Formula & Space group & Case & Functional & Remark & E_f [eV] \\
\hline
Mn₆GeSi & P4/mmm, #123 & neutral silicon antisite on the manganese site (next to 8 Mn and 4 Si), pure-element reservoirs, 32-atom supercell & DFT-PBEsol & - & -0.71 \\
Cd₂PbSTe₂ & P3m1, #156 & neutral vacant sulfur site, pure-element reservoirs, 24-atom supercell & rev-vdW-DF2 & doubtful: it relaxed to a cell whose proportions differ from the given one's by over 8% & 1.79 \\
Ga₄N₂PAs & Cm, #8 & neutral nitrogen antisite on the phosphorus site, pure-element reservoirs, 32-atom supercell & DFT-HSE06 & doubtful: it includes the strain energy of another functional's geometry & 0.11 \\
Sc₄PAsSb₂ & P2/m, #10 & neutral arsenic antisite on the phosphorus site, pure-element reservoirs, 32-atom supercell & SevenNet-l3i5 (machine-learned potential) & - & 0.27 \\
AlB2-type BaGa2 & P6/mmm & neutral Ba vacancy, 24-atom cell, Ba-rich & DFT-PBEsol & - & 3.14 \\
Nb₅Ta₃P₈ & P1, #1 & neutral niobium antisite on the tantalum site (site 2 of 2), pure-element reservoirs, 32-atom supercell & DFT-HSE06 & doubtful: it includes the strain energy of another functional's geometry & -0.15 \\
Nb6RuAu & Pm-3 & neutral Au-on-Ru antisite, 32-atom cell, from the pure elements & DFT (LDA) & doubtful: it includes the strain energy of another functional's geometry & 0.07 \\
Y5ZrSb6 & C2/m & neutral Zr-on-Y antisite (site 2 of 3), 36-atom cell, from the pure elements & PET-OMat-S (machine-learned potential) & - & 1.37 \\
GaLaGe & P3m1, #156 & neutral vacant germanium site, pure-element reservoirs, 24-atom supercell & SevenNet-l3i5 (machine-learned potential) & - & 1.28 \\
PdRh₃Sr₂Ge₄ & P4̄m2, #115 & neutral interstitial hydrogen, pure-element reservoirs, 30-atom supercell & DFT-HSE06 & doubtful: it includes the strain energy of another functional's geometry & 0.15 \\
AuRu₂Sc₃ & P4/mmm, #123 & neutral vacant scandium site (13-fold site), pure-element reservoirs, 24-atom supercell & MS-PBEl & doubtful: it includes the strain energy of another functional's geometry & 3.86 \\
Pd₃ScMg₂ & P4/mmm, #123 & neutral interstitial hydrogen, pure-element reservoirs, 24-atom supercell & DFT (LDA) & doubtful: it includes the strain energy of another functional's geometry & -0.51 \\
Ge₄Bi₃InTe₁₀ & Pm, #6 & neutral vacant bismuth site (site 3 of 3), pure-element reservoirs, 36-atom supercell & DFT-r2SCAN & doubtful: it includes the strain energy of another functional's geometry & 0.58 \\
NbPtGe & P21/m & neutral Pt vacancy (next to 4 Ge), 36-atom cell, from the pure elements & MS0 & doubtful: it includes the strain energy of another functional's geometry & 1.89 \\
TaZr₃Se₇Te & Cm, #8 & neutral interstitial zirconium, pure-element reservoirs, 36-atom supercell & HSE06+D3(BJ) & doubtful: it includes the strain energy of another functional's geometry & -2.51 \\
Cd₄SSe₂Te & Amm2, #38 & neutral tellurium antisite on the sulfur site, pure-element reservoirs, 32-atom supercell & DFT-r2SCAN & - & 0.42 \\
Al₃Ga₂N₅ & R3m, #160 & neutral vacant nitrogen site (site 5 of 5), pure-element reservoirs, 40-atom supercell & DFT-HSE06 & doubtful: it includes the strain energy of another functional's geometry & 5.70 \\
Bi₃Ga₃Sc₁₀ & P6̄2m, #189 & neutral interstitial scandium, pure-element reservoirs, 32-atom supercell & DFT-r2SCAN & - & 2.20 \\
TaW3S4Se4 & Imm2 & neutral Se-on-S antisite (next to 1 Ta and 2 W), 24-atom cell, from the pure elements & r2SCAN+D3(BJ) & - & 0.57 \\
ScInAl2N4 & P3m1 & neutral Al vacancy (site 3 of 4), 48-atom cell, from the pure elements & DFT-HSE06 & doubtful: it includes the strain energy of another functional's geometry & 9.22 \\
Cu₂GeTe₃ & Fdd2, #43 & neutral vacant copper site (site 2 of 3), pure-element reservoirs, 24-atom supercell & DFT-PBEsol & - & 0.32 \\
BiNaCs₂Cl₆ & Fm3̄m, #225 & neutral interstitial bismuth, pure-element reservoirs, 30-atom supercell & SCAN+rVV10 & doubtful: it includes the strain energy of another functional's geometry & 4.01 \\
Ru₂BiLaO₆ & Imm2, #44 & neutral vacant oxygen site (site 3 of 3), pure-element reservoirs, 30-atom supercell & r2SCAN+D3(BJ) & doubtful: it includes the strain energy of another functional's geometry & 3.52 \\
Ge5Si2C & Pm & neutral Ge-on-C antisite, 32-atom cell, from the pure elements & PET-MAD-S 1.6 (machine-learned potential) & - & -2.17 \\
GaInS₂ & I4/mcm, #140 & neutral interstitial sulfur, pure-element reservoirs, 32-atom supercell & r2SCAN-L & doubtful: it includes the strain energy of another functional's geometry & 1.68 \\
SbGaTe₃ & P1̄, #2 & neutral gallium antisite on the tellurium site (site 3 of 3), pure-element reservoirs, 30-atom supercell & PET-OMAD-S (machine-learned potential) & doubtful: it includes the strain energy of another functional's geometry & 0.71 \\
GaMn₂InO₆ & R3, #146 & neutral gallium antisite on the manganese site (site 1 of 2), pure-element reservoirs, 40-atom supercell & DFT-r2SCAN & - & 0.36 \\
Sr2Ir4InGe3 & P-4m2 & neutral Ge-on-Ir antisite (site 1 of 3), 30-atom cell, from the pure elements & DFT-PBEsol & - & 1.45 \\
In₂CdSeTe₃ & P1, #1 & neutral indium antisite on the selenium site, pure-element reservoirs, 35-atom supercell & DFT-HSE06 & doubtful: it includes the strain energy of another functional's geometry & 2.67 \\
Al₆NiCo₃Ru₂ & Pmmm, #47 & neutral vacant aluminum site (next to 6 Al, 4 Co and 4 Ru), pure-element reservoirs, 24-atom supercell & SevenNet-0 (machine-learned potential) & - & 3.58 \\
Pb₇S₆Se & R3̄, #148 & neutral vacant lead site (next to 6 S), pure-element reservoirs, 28-atom supercell & DFT-HSE06 & doubtful: it includes the strain energy of another functional's geometry & 2.73 \\
Ir₁₂Hf₃Sc & P4/mmm, #123 & neutral interstitial helium, pure-element reservoirs, 32-atom supercell & vdW-DF2 & doubtful: it includes the strain energy of another functional's geometry & 4.90 \\